Simulation summary

At the DFT-PBEsol level, Pd₂GeSi (P4mm) shows a volume of 14.7 Å³/atom.